Computed values

* ordered Ta1.6Nb0.4C (P-1): r2SCAN+rVV10 DOS within ~0.4 eV of EF 0.269 states/eV per atom
* CrTi2ZrN4 (R3m): SevenNet-0 (machine-learned potential) minimum optical phonon frequency ω_min at the Γ point (imaginary modes negative) 93.22 cm-1
* La2ScZn (P4mm), (110) surface, 7.5 Å film: DFT-LDA work function φ 3.19 eV
* RbKMgCl4 (I4mm), Sb atom occupying a Mg lattice site, on 1 of 5 sublattice sites: DD-RSH-CAM (remark: doubtful) calculated largest energy gap near the Fermi level 4.027 eV